DFT results

According to GGA-PBEsol, substitutional Ga on the Ge site in Ti2SiGe (space group P2/m) (+1.5% biaxial strain in the (001) plane (indexed on the ordered cell), 1 in 6) has a DOS near E_F (about ±0.4 eV) of 0.627 states/eV per atom.

According to GFN1-xTB (tight binding), NbMo3S8 (space group Pmm2) (remark: doubtful: it relaxed to a cell whose proportions differ from the given one's by over 8%) has a DOS near E_F (about ±0.4 eV) of 0.314 states/eV per atom.

According to LDA, a neutral Te vacancy in HfSTe (space group P-6m2) (simulation box of 24 atoms) has a DOS near E_F (about ±0.4 eV) of 0.574 states/eV per atom.

At the MS2 level, VMoS2Se2 (space group P-6m2) shows a DOS near E_F (about ±0.4 eV) of 0.130 states/eV per atom, a spin polarization around the Fermi energy of -13.74 % and a highest spin magnetic moment among all atomic sites of 0.993 μB.

According to GGA-PBE, substitutional P on the B site in tetragonal tungsten monoboride (12.5% P doping) has a DOS near E_F (about ±0.4 eV) of 0.374 states/eV per atom.

According to PBE+D3(BJ), a neutral S vacancy (next to 3 Ti) in NbTiS4 (space group P-6m2) (24-atom cell) has a DOS near E_F (about ±0.4 eV) of 0.533 states/eV per atom.

At the GGA-PBE level, Mo substituting for Nb in NbPb2 (space group P6222) (11.1% Mo) shows a DOS near E_F (about ±0.4 eV) of 0.640 states/eV per atom.

According to vdW-DF-cx, Sc3MgC (space group Pm-3m) has a DOS near E_F (about ±0.4 eV) of 0.989 states/eV per atom, a G_VRH of 49.69 GPa, a modulus of elasticity (Hill average) of 125.2 GPa, a stiffness matrix element C11 of 132.0 GPa, a stiffness matrix element C12 of 64.64 GPa and a stiffness matrix element C44 of 64.48 GPa.

At the GGA-PBE level, a two-dimensional crystal of SnMgTiTe4 shows a DOS near E_F (about ±0.4 eV) of 0.520 states/eV per atom, a spin polarization around the Fermi energy of 38.43 % and a highest spin magnetic moment among all atomic sites of 0.485 μB.

According to GGA-PBEsol, Ge5Sn7 (space group Cm) has a DOS near E_F (about ±0.4 eV) of 0.154 states/eV per atom.

According to r²SCAN, substitutional S on the C site in Zr3CN (space group R3c) (1 out of 6) has a DOS near E_F (about ±0.4 eV) of 0.542 states/eV per atom.

According to r²SCAN, substitutional Fe on the Co site in CoNiCu2 (space group I-4m2) (12.5% Fe doping) has a DOS near E_F (about ±0.4 eV) of 0.725 states/eV per atom, a spin polarization around the Fermi energy of -58.19 %, a total spin moment m_s of the cell of 19.7 μB and a highest spin magnetic moment among all atomic sites of 3.129 μB.

According to LDA, a neutral Li vacancy (next to 8 Li) in Li3Ag (space group Fm-3m) (simulation box of 32 atoms) has a DOS near E_F (about ±0.4 eV) of 0.361 states/eV per atom.

According to GGA-PBEsol, CuInSTe (space group R3m) has a DOS near E_F (about ±0.4 eV) of 0.279 states/eV per atom.

According to r²SCAN, substitutional As on the Sn site (site 1 of 2) in Cu3Sn2Bi (space group P-3m1) (25% As doping) has a DOS near E_F (about ±0.4 eV) of 0.369 states/eV per atom.

At the WC level, Hf4C3N (space group Pm-3m) shows a DOS near E_F (about ±0.4 eV) of 0.181 states/eV per atom.